First-principles data

monoclinic hafnium oxide, complex formed by C incorporated on the O sublattice and Nb incorporated on the Hf sublattice, ground-state configuration in each charge state by r2SCAN meta-GGA (remark: the supercell may bias an open shell's anisotropy; not checked against measurements) -> minimum principal component of the elastic dipole tensor, charge state +2, Fermi level at the valence band maximum (positive for expansion) -2.5 eV, intermediate principal value of the elastic dipole tensor (positive = expansive) for charge state +2, Fermi level at the VBM 2.6 eV, highest principal component of the elastic dipole tensor, P_max (charge state +2, Fermi level at the valence band maximum, positive for expansion of the host) 5.9 eV
α-quartz SiO2 in P3221, Ge on Si's site next to a vacancy of Si, in its lowest form at each charge by DD-r2SCAN (remark: depends on the cell's size; the supercell may bias an open shell's anisotropy; not checked against measurements) -> minimum principal component of the elastic dipole tensor, charge state -1, Fermi level at the valence band maximum (positive for expansion) -28.7 eV, intermediate principal value of the elastic dipole tensor (positive = expansive) for charge state -1, Fermi level at the VBM -10.2 eV, highest principal component of the elastic dipole tensor, P_max (charge state -1, Fermi level at the valence band maximum, positive for expansion of the host) 8.8 eV
4H-SiC in P63mc, As on Si's site next to S on C's site, in its lowest form at each charge by r2SCAN meta-GGA (remark: the pair may not be bound; not checked against measurements) -> minimum principal component of the elastic dipole tensor, charge state +2, Fermi level at the valence band maximum (positive for expansion) 15.2 eV, intermediate principal value of the elastic dipole tensor (positive = expansive) for charge state +2, Fermi level at the VBM 21.6 eV, highest principal component of the elastic dipole tensor, P_max (charge state +2, Fermi level at the valence band maximum, positive for expansion of the host) 21.6 eV
silicon, complex formed by a Se substitutional and a Sn substitutional, ground-state configuration in each charge state by HSE06 hybrid DFT -> minimum principal component of the elastic dipole tensor, charge state +1, Fermi level at the valence band maximum (positive for expansion) 7.7 eV, intermediate principal value of the elastic dipole tensor (positive = expansive) for charge state +1, Fermi level at the VBM 11.0 eV, highest principal component of the elastic dipole tensor, P_max (charge state +1, Fermi level at the valence band maximum, positive for expansion of the host) 11.0 eV
sapphire (alumina), complex formed by Y incorporated on the Al sublattice and a native O interstitial, ground-state configuration in each charge state by HSE06 hybrid DFT (remark: the supercell may bias an open shell's anisotropy; not checked against measurements) -> minimum principal component of the elastic dipole tensor, charge state +1, Fermi level at the valence band maximum (positive for expansion) 29.3 eV, intermediate principal value of the elastic dipole tensor (positive = expansive) for charge state +1, Fermi level at the VBM 33.0 eV, highest principal component of the elastic dipole tensor, P_max (charge state +1, Fermi level at the valence band maximum, positive for expansion of the host) 43.9 eV
germanium, complex formed by a single vacancy and a F interstitial defect, ground-state configuration in each charge state by HSE06 hybrid DFT -> minimum principal component of the elastic dipole tensor, charge state +1, Fermi level at the valence band maximum (positive for expansion) -8.3 eV, intermediate principal value of the elastic dipole tensor (positive = expansive) for charge state +1, Fermi level at the VBM -1.4 eV, highest principal component of the elastic dipole tensor, P_max (charge state +1, Fermi level at the valence band maximum, positive for expansion of the host) 7.0 eV